First-principles data

With PW91, we obtain for Hf6CoNi3Si6 in Cm ((001)-plane biaxial strain: +1.5%) an electronic DOS in a window of about ±0.4 eV centered on the Fermi energy of 0.523 states/eV per atom.
Calculations on ScSnGeSbSe5 in P3m1 with rVV10 yield a reciprocal of the direction-averaged inverse hole effective mass of 0.458 m0.
Calculations on HfNb2N3 in P-3m1 (at 2.5 GPa) with PBEsol yield an electronic DOS in a window of about ±0.2 eV centered on the Fermi energy of 0.401 states/eV per atom.
Calculations on Sn4PbGe5 in R3m with rSCAN yield an electronic DOS in a window of about ±0.2 eV centered on the Fermi energy of 0.094 states/eV per atom.